Formula, Symmetry, Theory, Cell volume per atom [A^3/atom]
ordered V3Ge0.5Sn0.5, "Pm-3, cubic", PET-OMat-S (machine-learned potential), 14